Computed values

carbon-doped InP (F-43m) with a dopant concentration of 3.1×10²⁰ atoms/cm³ (1.56% of the indium replaced), q = 0 dopants in a periodic supercell, undoped-host r2SCAN+rVV10 lattice parameters, 3m site symmetry, scalar-relativistic by TASK on r2SCAN geometries (remark: not checked against measurements; another form is close in energy, and other methods may prefer it) → calculated mean energy of the minority-spin C p level in the gap (above the valence band edge) 1.37 eV, calculated bottom of the minority-spin C p level in the gap (above the valence band edge) 1.36 eV, calculated top of the minority-spin C p level in the gap (above the valence band edge) 1.40 eV, filling of the minority-spin C p level in the gap 0.0 %, share on C of the minority-spin C p level in the gap 30 %